Simulation summary

Task: estimate the GGA-PBE result for La₂Ru (space group #58).
Answer: cell volume per atom 32.2 Å3/atom

Q: What does HSE give for RbLaV2O7 (space group Amm2)?
A: The theoretical minimum direct energy gap is 3.02 eV.

Task: estimate the r²SCAN result for NdZn₂ (space group #74).
Answer: D_calc 7.22 g/cm^3, decomposition energy ΔEd (compound minus competing phases) -45 meV/atom and N(EF) 0.81 per eV per atom

Task: estimate the r²SCAN result for K₂TiF₆ (space group #186).
Answer: depth of the in-gap state of the self-trapped hole 4.65 eV and self-trapping energy for holes 1.91 eV

Task: estimate the a fit to the RPA's screening (on r²SCAN's bands) result for rhombohedral KIO₃.
Answer: range-separation parameter μ 1.30 Å⁻¹

Task: estimate the GGA-PBEsol result for MgZn6Ge4TeO18 (space group P3).
Answer: ΔHf -1.62 eV per atom

Q: What does PBE give for Rh₃In/Os(0001) (ε = +2%, T = 110 °C, p = 10000 Pa)?
A: The lowest second-layer exchange energy is 1.26 eV, the O + H reaction barrier is 1.16 eV and the log10(cleaning time/s) is 0.78.

Q: What does r²SCAN give for LiMgTa₄O₁₂(021) surface (space group #65)?
A: The γ_surf is 1.27 J/m^2.